Simulation summary

crystal & space group & case & measured & method & remark & result \\
\hline
orthorhombic Mn3Se2S & Cmcm & - & - & r²SCAN+rVV10 & - & calculated smallest direct gap 1.54 eV \\
La2NiCoO6 & R-3 & - & - & r2SCAN meta-GGA & - & maximum atomic magnetic moment μ_max 1.44 μ_B; saturation magnetisation μ_0M_s 0.31 T; energy of the lowest non-ferromagnetic order relative to the ferromagnetic state 45 meV per magnetic atom \\
triclinic BaHgGe2O6 & P-1 & no spin & - & r2SCAN meta-GGA & - & calculated energy band gap 2.06 eV \\
trigonal Co2Sc2Se5 & P3m1 & - & - & r²SCAN+rVV10 & the magnetic order is undecided & net magnetization 0.00 μB per atom \\
triclinic NaMoRe2O6 & P-1 & - & - & r2SCAN meta-GGA & - & calculated energy band gap 0.00 eV \\
orthorhombic GaGeF7 & Pnna & - & - & r²SCAN+rVV10 & - & net magnetization 0.00 μB per atom \\
cubic Mn3WN4 & P-43m & - & - & r2SCAN meta-GGA & - & volume per atom 12.4 Å3/atom \\
VZnC & P1 & - & - & r2SCAN meta-GGA & - & calculated density 5.96 g/cm^3; energy relative to competing phases 102 meV per atom; cohesive energy 4.89 eV per atom; density of states at the Fermi level 0.37 per eV per atom \\
cubic HoIr3 & Pm-3m & - & - & DFT (PBEsol) & 4f moments left out & net magnetization 0.00 μB per atom \\
monoclinic Cu2HgO3 & C2/c & - & - & r2SCAN meta-GGA & - & net magnetization 0.00 μB per atom \\
triclinic CaNb2S6 & P-1 & - & - & r2SCAN meta-GGA & - & heat of formation -1.31 eV per atom \\
orthorhombic YGeO3 & Pnma & - & - & r2SCAN meta-GGA & - & heat of formation -2.78 eV per atom \\
cubic Mn2Si & F-43m & - & - & r2SCAN meta-GGA & - & volume per atom 15.1 Å3/atom \\
BaLa3Y2ScHfO12 & P1 & - & - & the RPA on formation and cohesion (on r²SCAN's orbitals) & - & formation energy in the random phase approximation -3.72 eV per atom \\
rhombohedral LaMoN3 & R3c & - & - & DD-RSH-CAM with spin-orbit coupling & - & calculated energy band gap 1.81 eV \\
bixbyite Ti2O3 & Ia-3 & - & Ti2O3 (R-3c): band gap 0.1 eV & r²SCANh & - & calculated energy band gap 0.76 eV \\
rhombohedral HgTeS3 & R3c & - & - & r2SCAN meta-GGA & the crystal is unstable & energy release (−ΔE) on reactive uptake of O2 3.76 eV per molecule \\
orthorhombic Ni14O13F2 & Immm & - & - & r²SCAN+U+rVV10 & - & heat of formation -1.31 eV per atom \\
hexagonal Co6RhPt & P-6m2 & - & - & r2SCAN meta-GGA & - & heat of formation -0.05 eV per atom \\
monoclinic In3O4 & P21/c & - & - & r2SCAN meta-GGA & - & calculated density 7.16 g/cm^3; energy relative to competing phases 53 meV per atom; cohesive energy 4.36 eV per atom; density of states at the Fermi level 0.04 per eV per atom \\
monoclinic MgTi2Au & P21/m & - & - & r2SCAN meta-GGA & - & maximum atomic magnetic moment μ_max 1.05 μ_B; saturation magnetisation μ_0M_s 0.00 T; magnitude of the spin polarisation of the Fermi-level density of states 0.00 %; energy of the lowest non-ferromagnetic order relative to the ferromagnetic state -25 meV per magnetic atom \\
trigonal InGaSb4 & P-3m1 & - & - & r²SCAN+rVV10 & - & volume per atom 26.8 Å3/atom \\
monoclinic CsAgI2 & C2/c & - & - & HSE06 hybrid DFT & - & calculated smallest direct gap 3.55 eV \\
monoclinic AlBrF4 & P21/c & - & - & GW (G0W0@r²SCAN) & - & calculated energy band gap 6.30 eV \\
trigonal LaNdMn2As2Te2 & P3m1 & - & - & r²SCAN+rVV10 & - & heat of formation -1.11 eV per atom \\
cubic Al(N3)3 & Pm-3m & - & - & r2SCAN meta-GGA & - & net magnetization 0.00 μB per atom \\
ilmenite CoMnO3 & - & - & - & r2SCAN meta-GGA & - & volume per atom 9.5 Å3/atom \\
lithium niobate-type ZnGeO3 & - & - & - & r2SCAN meta-GGA & - & calculated density 6.52 g/cm^3; cohesive energy 4.47 eV per atom \\
cubic PaUOs4 & F-43m & - & - & r2SCAN meta-GGA & - & net magnetization 0.41 μB per atom \\
monoclinic Ta3Nb6Mo & P21/m & - & - & r2SCAN meta-GGA & - & volume per atom 17.8 Å3/atom \\
trigonal FePdPt & P3m1 & - & - & r2SCAN meta-GGA & the magnetic order is undecided & net magnetization 0.00 μB per atom \\
tetragonal TlGaAs2 (101) & I-42d & - & - & r²SCAN+rVV10 & - & ionisation energy 4.70 eV \\